{"compound": "barium lithium orthosilicate (Li₂BaSiO₄)", "space_group": "I4̄2m", "system": "(100) biaxial strain, ε = -1%", "method": "GW (G0W0@HSE06)", "calculated lowest direct bandgap [eV]": 7.612, "median optical transition energy [eV]": 13.96}
{"compound": "TiSTe", "space_group": "P3m1", "method": "rev-vdW-DF2", "atomic volume [Å³ per atom]": 23.1}
{"compound": "RbNa₅As₂", "space_group": "Immm", "method": "HSE06 hybrid DFT", "distance from Rb to its farthest first-shell neighbor [Å]": 3.836}
{"compound": "ScPdAs2", "space_group": "P4/nmm", "method": "DFT (PBEsol)", "density ρ [g/cm^3]": 7.314, "mean nearest-neighbour (NN) spacing [Å]": 2.686, "a-axis lattice constant [Å]": 3.898, "lattice parameter c [Å]": 9.004, "Sc-site bond length averaged over the 12 nearest neighbours [Å]": 2.934}